crystal	symmetry	theory	result
K3MoO7P	C2/m	r2SCAN meta-GGA	rms vibrational amplitude of potassium along a single axis at T = 298 K 0.133 Å; rms vibrational amplitude of molybdenum along a single axis at T = 298 K 0.096 Å; rms vibrational amplitude of phosphorus along a single axis at T = 298 K 0.094 Å; rms vibrational amplitude of oxygen along a single axis at T = 298 K 0.127 Å
Ti2FePtSb2	I-42d	r2SCAN meta-GGA	rms vibrational amplitude of titanium along a single axis at T = 298 K 0.069 Å; rms vibrational amplitude of iron along a single axis at T = 298 K 0.065 Å; rms vibrational amplitude of platinum along a single axis at T = 298 K 0.063 Å; rms vibrational amplitude of antimony along a single axis at T = 298 K 0.064 Å